chalcopyrite CdSiSb2 by r2SCAN => hydrogenic donor binding energy 2.4 meV, donor Bohr radius 186.8 Å, static permittivity ε_s in the screened Coulomb potential of a point charge 16.3
In7AsP6 in #146 by r²SCAN+rVV10 => hydrogenic donor binding energy 5.6 meV, donor Bohr radius 100.1 Å, static permittivity ε_s in the screened Coulomb potential of a point charge 12.9
Na3Bi2SbSe6 in #12 by r²SCAN+rVV10 => hydrogenic donor binding energy 2.2 meV, donor Bohr radius 75.7 Å, static permittivity ε_s in the screened Coulomb potential of a point charge 46.1
Ba8O7(O2) in #139 by r2SCAN => hydrogenic donor binding energy 2.3 meV, donor Bohr radius 33.8 Å, static permittivity ε_s in the screened Coulomb potential of a point charge 94.0
HgBe2Se3 in #20 by r²SCAN+rVV10 => hydrogenic donor binding energy 23.1 meV, donor Bohr radius 27.2 Å, static permittivity ε_s in the screened Coulomb potential of a point charge 11.5
CdGa2GeN4 in #121 by r2SCAN => hydrogenic donor binding energy 19.6 meV, donor Bohr radius 34.1 Å, static permittivity ε_s in the screened Coulomb potential of a point charge 10.8
TlSnF3 in #161 by r2SCAN => hydrogenic donor binding energy 185.0 meV, donor Bohr radius 4.0 Å, static permittivity ε_s in the screened Coulomb potential of a point charge 11.9
CaCu2O2 in I41/amd by r2SCAN => hydrogenic donor binding energy 11.2 meV, donor Bohr radius 32.8 Å, static permittivity ε_s in the screened Coulomb potential of a point charge 20.1
La2LuGa4AlO12 in Ibca by r2SCAN => hydrogenic donor binding energy 31.8 meV, donor Bohr radius 15.4 Å, static permittivity ε_s in the screened Coulomb potential of a point charge 14.6
AgAu3Sc4O8 in #166 by r2SCAN => hydrogenic donor binding energy 76.4 meV, donor Bohr radius 6.8 Å, static permittivity ε_s in the screened Coulomb potential of a point charge 13.2
hexagonal magnesium boron nitride by r2SCAN => hydrogenic donor binding energy 85.4 meV, donor Bohr radius 10.2 Å, static permittivity ε_s in the screened Coulomb potential of a point charge 8.3
ZnGaAsTe in #31 by r²SCAN+rVV10 => hydrogenic donor binding energy 7.0 meV, donor Bohr radius 84.2 Å, static permittivity ε_s in the screened Coulomb potential of a point charge 12.3
LaTiSbO6 in #149 by r2SCAN => hydrogenic donor binding energy 66.65 meV, donor Bohr radius 5.1 Å, static permittivity ε_s in the screened Coulomb potential of a point charge 21.5
Ca2Si in Fm-3m by r2SCAN => hydrogenic donor binding energy 25.6 meV, donor Bohr radius 17.4 Å, static permittivity ε_s in the screened Coulomb potential of a point charge 16.1
CsBa2Nb3O10 in #123 by r2SCAN => hydrogenic donor binding energy 3.62 meV, donor Bohr radius 23.9 Å, static permittivity ε_s in the screened Coulomb potential of a point charge 95.1
LiCa3YMg3SeS7 in #160 by r2SCAN => hydrogenic donor binding energy 41.5 meV, donor Bohr radius 11.8 Å